[PET-MAD-S 1.6 (machine-learned potential)] orthorhombic Nb14RuPt (space group #65), neutral niobium vacancy (site 4 of 6), 32-atom host supercell, chemical potentials taken from the elemental phases: formation energy = 2.21 eV
[hybrid DFT (HSE06)] rhombohedral Ti4WAl2C3 (space group #160), neutral aluminum vacancy (next to 6 Al and 6 Ti), 40-atom host supercell, chemical potentials taken from the elemental phases (remark: doubtful: it includes the strain energy of another functional's geometry): formation energy = 3.40 eV
[DFT-PBEsol] monoclinic Cd2ZnS2Se (space group #8), neutral cadmium-on-zinc antisite defect (site 1 of 2), 24-atom host supercell, chemical potentials taken from the elemental phases (remark: doubtful: it relaxed to a cell whose proportions differ from the given one's by over 8%): formation energy = 0.26 eV
[DFT-PBEsol] hexagonal La3HfSb5 (space group #193), neutral antimony vacancy (7-fold site), 36-atom host supercell, chemical potentials taken from the elemental phases: formation energy = 2.27 eV
[r2SCAN+D3(BJ)] orthorhombic Ru2Cl5I (space group #38), neutral chlorine vacancy (site 1 of 3), 32-atom host supercell, chemical potentials taken from the elemental phases: formation energy = 2.56 eV
[hybrid DFT (HSE06)] InSbSe3, neutral antimony vacancy in a sheet, 20-atom host supercell, chemical potentials taken from the elemental phases (remark: doubtful: it includes the strain energy of another functional's geometry): formation energy = 2.36 eV
[OFR2] tetragonal Y5BSe4 (space group #87), neutral boron vacancy, 40-atom host supercell, chemical potentials taken from the elemental phases (remark: doubtful: it includes the strain energy of another functional's geometry): formation energy = 1.60 eV
[hybrid DFT (HSE06)] Nb3WAl2C2 (space group P3m1), neutral N interstitial, 32-atom cell, from the pure elements (remark: doubtful: it includes the strain energy of another functional's geometry): formation energy = -1.09 eV
[DFT (LDA)] trigonal Al4As3Sb (space group #156), neutral aluminum self-interstitial, 64-atom host supercell, chemical potentials taken from the elemental phases (remark: doubtful: it includes the strain energy of another functional's geometry): formation energy = 2.25 eV
[SOGGA] Ga5AlN6 (space group Pm), neutral O interstitial, 24-atom cell, from the pure elements: formation energy = 1.39 eV
[SevenNet-0 (machine-learned potential)] tetragonal BPSe4 (space group #82), neutral interstitial hydrogen atom, 30-atom host supercell, chemical potentials taken from the elemental phases: formation energy = 0.30 eV
[DFT (r2SCAN)] tetragonal CaCu2Zn2 (space group #139), neutral copper self-interstitial, 25-atom host supercell, chemical potentials taken from the elemental phases: formation energy = 1.09 eV
[hybrid DFT (HSE06)] monoclinic Cs2Pb2STe2 (space group #12), neutral lead-on-sulfur antisite defect, 28-atom host supercell, chemical potentials taken from the elemental phases (remark: doubtful: it includes the strain energy of another functional's geometry): formation energy = 3.25 eV
[DFT-PBEsol] trigonal GdAl2Si2 (space group #164), neutral aluminum vacancy, 30-atom host supercell, chemical potentials taken from the elemental phases: formation energy = 1.21 eV
[DFT-PBEsol] tetragonal Y2Zn2In (space group #127), neutral zinc-on-indium antisite defect, 30-atom host supercell, chemical potentials taken from the elemental phases: formation energy = 0.79 eV
[hybrid DFT (HSE06)] trigonal RbCdInCl6 (space group #149), neutral interstitial hydrogen atom, 27-atom host supercell, chemical potentials taken from the elemental phases: formation energy = 1.83 eV
[hybrid DFT (HSE06)] inverse trirutile Cr2WO6 (space group #136), neutral chromium vacancy, 36-atom host supercell, chemical potentials taken from the elemental phases (remark: not the ground state; doubtful: it includes the strain energy of another functional's geometry): formation energy = 8.93 eV
[DFT (r2SCAN)] cubic FeCoNiAl (space group #216), neutral nickel-on-iron antisite defect, 32-atom host supercell, chemical potentials taken from the elemental phases: formation energy = 0.15 eV
[DFT-PBEsol] tetragonal MnRh4NiGa2 (space group #123), neutral gallium vacancy (site 1 of 2), 32-atom host supercell, chemical potentials taken from the elemental phases: formation energy = 3.59 eV
[DFT-PBEsol] tetragonal Nb2Rh2InSb (space group #122), neutral rhodium-on-indium antisite defect, 24-atom host supercell, chemical potentials taken from the elemental phases (remark: doubtful): formation energy = 2.72 eV
[hybrid DFT (HSE06)] tetragonal AgCu5P (space group #123), neutral silver vacancy, 28-atom host supercell, chemical potentials taken from the elemental phases (remark: doubtful: it includes the strain energy of another functional's geometry): formation energy = 1.09 eV
[PET-OMAD-S (machine-learned potential)] CaZnIn (space group P31m), neutral In vacancy (next to 6 Ca and 3 Zn), 27-atom cell, from the pure elements: formation energy = 0.86 eV
[MS0] Hf2TiGeO8 (space group P2/m), neutral O vacancy (next to 1 Hf and 2 Ti), 24-atom cell, from the pure elements (remark: doubtful: it includes the strain energy of another functional's geometry): formation energy = 6.18 eV
[hybrid DFT (HSE06)] Pt2CuIn (space group I4/mmm), neutral Cu-on-Pt antisite, 32-atom cell, from the pure elements (remark: doubtful: it includes the strain energy of another functional's geometry): formation energy = 0.75 eV
[DFT-PBEsol] trigonal Ba3HfFe2O9 (space group #164), neutral iron vacancy, 30-atom host supercell, chemical potentials taken from the elemental phases: formation energy = 6.08 eV
[DFT (r2SCAN)] rhombohedral MgYSc4Se8 (space group #160), neutral scandium vacancy (4-fold site), 28-atom host supercell, chemical potentials taken from the elemental phases: formation energy = 2.95 eV
[DFT (r2SCAN)] rhombohedral Y3Pd2 (space group #148), neutral palladium self-interstitial, 30-atom cell, Y-rich growth conditions: formation energy = 0.68 eV
[r2SCAN+rVV10] tetragonal MgLa2Rh4Si3 (space group #115), neutral rhodium-on-silicon antisite defect (5-fold site), 30-atom host supercell, chemical potentials taken from the elemental phases (remark: doubtful: it includes the strain energy of another functional's geometry): formation energy = 2.13 eV
[vdW-DF] tetragonal La2Pd2In (space group #127), neutral lanthanum-on-palladium antisite defect, 30-atom host supercell, chemical potentials taken from the elemental phases (remark: doubtful: it includes the strain energy of another functional's geometry): formation energy = 3.68 eV
[PET-OMat-S+D3(BJ) (machine-learned potential)] monoclinic Cs2Na3LiAs2 (space group #6), neutral cesium vacancy (site 2 of 2), 32-atom host supercell, chemical potentials taken from the elemental phases: formation energy = 1.41 eV
[r2SCAN+D4] trigonal In5AlN4As2 (space group #156), neutral nitrogen vacancy (site 1 of 4), 36-atom host supercell, chemical potentials taken from the elemental phases: formation energy = 1.04 eV
[SCAN+rVV10] monoclinic BeV2O6 (space group #5), neutral vanadium self-interstitial, 36-atom host supercell, chemical potentials taken from the elemental phases (remark: doubtful: it includes the strain energy of another functional's geometry): formation energy = -3.17 eV